Computed values

When substitutional calcium on the gallium site in GaN is calculated with HSE06 (remark: shallow levels aren't counted), the q_max (most positive stable charge) is 1 e and the lowest stable charge state is -1 e.
When N on As's site in Ti2Rh2SbAs (space group Pm) (site 1a at 0.25 0 0.24) is calculated with HSE06, the (0/1-) defect level above the top of the valence band is 0.00 eV, the (0/1-) defect level below the bottom of the conduction band is 1.49 eV, the (1-/2-) defect level above the top of the valence band is 0.82 eV, the (1-/2-) defect level below the bottom of the conduction band is 0.67 eV, the (2-/3-) defect level above the top of the valence band is 0.86 eV and the (2-/3-) defect level below the bottom of the conduction band is 0.64 eV.
When monoclinic Ag3SbTe4 (021) (space group C2/m, #12) (Te-terminated, with Ag3SbTe2 beneath) is calculated with r2SCAN+rVV10, the half the trace of the surface stress tensor (tensile positive) is 0.5 N/m.
We ran HSE06 on C on Si's site next to a vacancy of Si in diamond cubic Si (space group Fd-3m) and found that its (1+/0) defect level above the top of the valence band is 0.21 eV, its (1+/0) defect level below the bottom of the conduction band is 0.93 eV, its (0/1-) defect level above the top of the valence band is 0.60 eV, its (0/1-) defect level below the bottom of the conduction band is 0.55 eV, its (1-/2-) defect level above the top of the valence band is 1.01 eV and its (1-/2-) defect level below the bottom of the conduction band is 0.13 eV.
We ran r2SCAN+rVV10 on monoclinic AsTeS3 (021) (space group P21/c, #14) (S-terminated, with S and As2S beneath, from the bulk band edges) and found that its E_vac − E_VBM is 5.23 eV.
We ran r²SCAN on Pd and Te on each other's sites in monoclinic Pd5Te (space group C2/m, #12) (charge: 0) and found that its ΔE for site exchange of a nearby atom pair is 0.78 eV.
We ran r²SCAN on ZrCuSiAs-type ZnLaAsO (101) (La-terminated, with ZnO beneath) and found that its half the trace of the surface stress tensor (tensile positive) is 0.5 N/m.
When monoclinic Al2GaCu3Se6 (001) (space group C2, #5) (CuGaSe2-terminated, with CuAlSe2 and CuAlSe2 beneath, from the bulk band edges) is calculated with r²SCAN, the E_vac − E_VBM is 5.15 eV.
We ran r²SCAN on the (100) surface of CdZnGe2As4 (space group I-4) (ending in 2 As over CdZnGe2) and found that its half the trace of the surface stress tensor (tensile positive) is 1.1 N/m.
We ran r2SCAN+U on monoclinic Mn3Rb2O4 (010) (space group C2/c, #15) (terminated by 2 Rb (out of Rb2Mn2O2), with 2 O, Mn2O2 (out of Rb2Mn2O2) and Mn beneath) (remark: The ionisation energy lies outside the usual range, so it may be wrong) and found that its half the trace of the surface stress tensor (tensile positive) is 0.5 N/m.
When a tellurium antisite on the aluminum site in tetragonal Al2BaTe4 (space group P4/nbm, #125) (Wyckoff 2d, x = 0.75, y = 0.25, z = 0.5, most favourable chemical potentials for this defect) is calculated with r2SCAN+rVV10 with HSE06 band edges, the formation energy (charge -3, Fermi level at VBM) is 7.48 eV.
When a missing nitrogen atom in orthorhombic BaSi6ON8 (space group Imm2, #44) (4c (0.23, 0, 0.44)) is calculated with r2SCAN with HSE06 band edges (remark: further charges may be stable), the zero-phonon line for hole capture in charge state 0 is 3.71 eV, the Franck-Condon shift d_FC for capture of a hole by a center of charge 0 is 1.09 eV, the mean phonon energy E_ph for capture of a hole by the 0 charge state is 69 meV, the lower-bound Huang-Rhys factor for capture of a hole by the defect with charge 0 is 15.7, the classical barrier for nonradiative hole capture in charge state 0 is 1.58 eV and the PL peak position for radiative hole capture by the 0 charge state is 2.62 eV.
We ran r²SCAN on sodium hopping between interstitial positions in GaSb (charge state +1) and found that its barrier to long-range migration in 3D is 0.94 eV.
We ran r2SCAN with HSE06 band edges on sodium at an interstitial site in rutile TiO2 (remark: further charges may be stable) and found that its no. of unpaired e⁻ (charge +1) is 0.00 and its no. of unpaired e⁻ (charge 0) is 1.
When the complex formed by a substitutional sulfur impurity and a substitutional silicon impurity in cubic C (space group Fd-3m, #227) is calculated with HSE06, the association energy (energy cost of separating the pair) for p-type limit, E_F = E_v is -0.53 eV, the association energy (energy cost of separating the pair) for E_F = E_v + E_g/2 is -0.59 eV, the association energy (energy cost of separating the pair) for n-type limit, E_F = E_c is -0.01 eV and the association energy (energy cost of separating the pair) for neutral pair from neutral constituents is -0.20 eV.
When copper at an interstitial site in orthorhombic Au2Se3O10 (space group Cmc21, #36) is calculated with r2SCAN+rVV10 with HSE06 band edges (remark: further charges may be stable), the zero-phonon line (ZPL) for electron capture at q = +2 is 1.71 eV, the Franck–Condon shift for electron capture at charge +2 is 0.38 eV, the mean energy of the phonons coupled to electron capture by a center of charge +2 is 47 meV, the classical barrier for nonradiative electron capture in the +2 charge state is 1.14 eV, the peak emission energy E_em for electron capture at charge +2 (if radiative) is 1.33 eV and the FWHM at 300 K of the luminescence from electron capture by a centre of charge +2 is 0.37 eV.